crystal & space group & theory & result & measured \\
\hline
Sr$_{3}$CaO$_{4}$ & Pm$\bar{3}$m & DFT (r2SCAN) & density 4.64 g/cm³; energy above competing phases 37 meV/atom; cohesive energy 5.35 eV/atom & - \\
WSi2N4 & P63/mmc & DFT (r2SCAN) & density 6.71 g/cm³; energy above competing phases -74 meV/atom; cohesive energy 6.32 eV/atom & - \\
tungsten trioxide & P2$_{1}$2$_{1}$2$_{1}$ & r²SCAN+U & density 5.71 g/cm³ & WO3 (P21/c): density 7.16 g/cm³ (specific gravity) \\
K$_{3}$Cu$_{3}$P$_{2}$ & R$\bar{3}$m & DFT (r2SCAN) & density 3.32 g/cm³; energy above competing phases -39 meV/atom; cohesive energy 3.04 eV/atom & - \\
Gd$_{2}$Ni$_{2}$O$_{7}$ & Fd$\bar{3}$m & DFT (r2SCAN) & density 7.43 g/cm³; energy above competing phases 54 meV/atom; cohesive energy 5.57 eV/atom & - \\
Al4AsP3 & P63mc & DFT (r2SCAN) & density 2.71 g/cm³; energy above competing phases 9 meV/atom; cohesive energy 4.13 eV/atom & - \\
Ni3Ti-type HfPt$_{3}$ & - & DFT (r2SCAN) & density 19.71 g/cm³; energy above competing phases -148 meV/atom; cohesive energy 7.00 eV/atom; states at Fermi level 0.09 per eV per atom & - \\
Sr$_{5}$Nb$_{2}$O$_{10}$ & C2 & DFT (r2SCAN) & density 5.19 g/cm³; energy above competing phases 30 meV/atom; cohesive energy 6.09 eV/atom & - \\
Co$_{47}$BeSi$_{23}$B & Pm & DFT (r2SCAN) & density 7.65 g/cm³; energy above competing phases 31 meV/atom; cohesive energy 5.01 eV/atom; states at Fermi level 0.47 per eV per atom & - \\
Mg$_{7}$Cd$_{3}$O$_{10}$ & P4/mmm & DFT (r2SCAN) & density 5.20 g/cm³; energy above competing phases 73 meV/atom; cohesive energy 4.56 eV/atom & - \\
CsHf$_{20}$HTe$_{8}$ & Pmm2 & r²SCAN+rVV10 & density 9.49 g/cm³; cohesive energy 5.72 eV/atom; states at Fermi level 0.48 per eV per atom & - \\
W$_{17}$Re$_{12}$ & I$\bar{4}$3m & DFT (r2SCAN) & density 19.56 g/cm³; energy above competing phases 82 meV/atom; cohesive energy 7.72 eV/atom; states at Fermi level 0.82 per eV per atom & - \\